Simulation summary

When the (001) surface of SrZnNi(PO4)2 (P-1) (ending in Sr over O) is calculated with r²SCAN+U, the surface relaxation Δz of the outer Sr atoms (relative to the slab center, outward positive) is -0.34 angstrom.
When Zn on Sr's site in Sr3ZnPtO6 (R-3c) is calculated with hybrid DFT (HSE06), the transition level ε(+/0) measured from the VBM is 0.33 eV and the transition level ε(+/0) measured down from the CBM is 4.06 eV.
We ran DFT (r2SCAN) on the Ti5Ga4(10-10) surface (P63/mcm, #193) (terminated by TiGa2 over Ti) and found that its electron work function is 4.7 eV.
We ran hybrid DFT (HSE06) on Cl(F) in Ba(PF6)F (P-1, #2) (site 2i at 0.28 0.59 0.59) and found that its transition level ε(2+/+) measured from the VBM is 1.59 eV, its transition level ε(2+/+) measured down from the CBM is 7.10 eV, its transition level ε(+/0) measured from the VBM is 1.73 eV and its transition level ε(+/0) measured down from the CBM is 6.95 eV.
We ran hybrid DFT (HSE06) on the K2TiF5(101) surface (Pnma, #62) (terminated by 2 K over KF2, from the bulk band edges) and found that its valence band maximum below the vacuum level is 3.5 eV.
We ran hybrid DFT (HSE06) on the (110) surface of Cu2ZnSnS4 (I-4) (ending in S over CuZn, from the bulk band edges) and found that its conduction band minimum below the vacuum level is 5.1 eV.
When V(Ag) in Ag2SeO3 (P21/c, #14) (site 4e at 0.22 0.75 0.1, in equilibrium with the phases into which the crystal would decompose) is calculated with r²SCAN with HSE06 band edges (remark: further charges may be stable), the midgap formation energy is 0.19 eV.
When the (110) surface of AgSnO(PO4) (C2/c, #15) (terminated by Ag over O and OP, from the bulk band edges) is calculated with DFT (r2SCAN), the conduction band minimum below the vacuum level is 4.1 eV.
When the (101) surface of Rh2FeSn (I4/mmm) (ending in Rh over Fe) is calculated with DFT (r2SCAN), the electron work function is 4.4 eV.
When a dilute Sn solute in L10 NiPt is calculated with DFT (r2SCAN) (remark: it replaces Ni), the solution enthalpy at the solid solubility limit is 0.47 eV and the volume change of the host lattice is 9.8 Å³ per solute atom.
We ran DFT (r2SCAN) on V(Nb)⁰ in Nb5B6 (Cmmm, #65) (site 2a at 0 0 0, Nb-rich) and found that its unrelaxed formation energy E_f is 3.61 eV and its total magnetic moment change ΔM is 0.0 μ_B.
When the (001) surface of Ta3Si (P42/n) (ending in Ta (out of TaSi) over Si (out of TaSi) and Ta) is calculated with DFT (r2SCAN), the half the trace of the surface stress tensor (tensile positive) is 2.5 N/m.
When the Y3HfN4(201) surface (Cmmm, #65) (terminated by N over Y3HfN2) is calculated with DFT (r2SCAN), the electron work function is 1.7 eV.
We ran r²SCAN with HSE06 band edges on V(S) in BiCdS2Br (C2/m, #12) (site 4i at 0.36 0 0.95, in the growth that favours it most) (remark: further charges may be stable) and found that its formation energy in the +2 charge state with the Fermi level at the valence band maximum is -1.78 eV, its formation energy in the +1 charge state with the Fermi level at the valence band maximum is -0.06 eV and its formation energy in the 0 charge state with the Fermi level at the valence band maximum is 1.48 eV.
When Pr(Sr) in α-SrAl2O4 (site 2a at 0.2 0 0.03) is calculated with r²SCAN with HSE06 band edges (remark: further charges may be stable), the zero-phonon line for hole capture in charge state 0 is 5.05 eV, the Franck–Condon relaxation energy on hole trapping by the 0 charge state is 1.02 eV, the average phonon energy ⟨ħω⟩ for hole trapping at a defect of charge 0 is 64 meV, the lower bound on the Huang–Rhys factor S for hole capture in charge state 0 is 16.0, the classical activation energy for non-radiative capture of a hole by the defect with charge 0 is 3.99 eV and the vertical emission energy for radiative hole capture by the 0 state is 4.04 eV.
When Cr(Sc) in ScSbTe3 (Pnma, #62) is calculated with r²SCAN+rVV10 with HSE06 band edges, the number of unpaired spins in charge state 0 is 3 and the number of unpaired spins in charge state -1 is 4.
When Dy(Ba) in BaTa2O6 (P-31m, #162) (in the growth that favours it most) is calculated with r²SCAN with HSE06 band edges, the formation energy in the +1 charge state with the Fermi level at the valence band maximum is -2.25 eV, the formation energy in the 0 charge state with the Fermi level at the valence band maximum is 2.12 eV, the formation energy in the -1 charge state with the Fermi level at the valence band maximum is 6.96 eV, the formation energy in the -2 charge state with the Fermi level at the valence band maximum is 11.99 eV and the formation energy in the -3 charge state with the Fermi level at the valence band maximum is 16.66 eV.
We ran DFT (r2SCAN) on the Mn2FeB2(110) surface (P4/mbm, #127) (terminated by B over Mn2B2) and found that its electron work function is 5.2 eV.
We ran r²SCAN+rVV10 with HSE06 band edges on La on Ca's site in Ca5Bi3F (I4/mcm) (site 4c at 0 0 0, in the growth that favours it most) and found that its midgap formation energy is 0.22 eV.
When Ge vacancy in Be2GeSiP4 (I-4) is calculated with r²SCAN with HSE06 band edges (remark: further charges may be stable), the transition level ε(2+/+) measured from the VBM is 0.27 eV, the transition level ε(2+/+) measured down from the CBM is 1.31 eV, the transition level ε(+/0) measured from the VBM is 0.82 eV and the transition level ε(+/0) measured down from the CBM is 0.76 eV.
We ran DFT (r2SCAN) on the AgZn2AlSe4(110) surface (I-42m, #121) (terminated by AgAlSe2 over Se, from the bulk band edges) and found that its valence band maximum below the vacuum level is 5.8 eV.
We ran DFT (r2SCAN) on the (100) surface of MnB4 (Pnnm) (ending in half a plane of Mn over B) and found that its μ_loc (topmost Mn atoms) is 3.05 μ_B.
We ran DFT (r2SCAN) on the Zr4NiN2(130) surface (Cmcm, #63) (terminated by Ni over Zr) and found that its surface formation energy is 1.8 J m⁻².
We ran r²SCAN+rVV10 on the PbSe(131) surface (Cmcm, #63) (terminated by PbSe over PbSe) and found that its surface relaxation Δz of the outer Se atoms (relative to the slab center, outward positive) is 0.02 angstrom and its surface relaxation Δz of the outer Pb atoms (relative to the slab center, outward positive) is -0.14 angstrom.